Calculated properties

DFT-LDA predicts that CdFe3 (space group Pm-3n) has a density of states within about 0.2 eV of the Fermi energy of 1.087 states/eV per atom, a spin polarization around the Fermi energy of -62.63 % and a largest local magnetic moment (spin contribution) of 2.453 μ_B.
r2SCAN-L predicts that Ru2CeAs2 (space group I4/mmm) (biaxially strained by +2% in the (001) plane) has a density of states within about 0.2 eV of the Fermi energy of 1.120 states/eV per atom, a spin polarization around the Fermi energy of 56.38 % and a largest local magnetic moment (spin contribution) of 0.870 μ_B.